{"formula": "ZrMgN2", "sg": "R-3m", "case": "biaxial ε∥ = -1%, (0001) plane", "xc": "HSE", "theoretical VBM–CBM gap [eV]": 1.93}